First-principles data

According to r2SCAN molecular dynamics, the recoil ejection of SiF3 from the surface of initially bare Si(100), with buckled dimers (p(2×2)), then modified (added F: 16.9 per nm²) (kick along the outward normal to the group SiF3 as a whole, which has 1 Si-Si bond to the surface and whose Si lies 0.67 Å below the highest atom, 1.18 nm² cell at 0 K, one trajectory after a recoil of 4.183 eV) has a Δz of SiF$_3$ at 16.99 fs of 0.50 Å, a Δz of SiF$_3$ at 39.57 fs of 1.07 Å, a Δz of SiF$_3$ at 62.45 fs of 1.51 Å and a Δz of SiF$_3$ at 98.41 fs of 2.00 Å.